Simulation summary

## Sc2Si (Fm-3m)
DFT (PBE) results
volume: 22.0 Å³/atom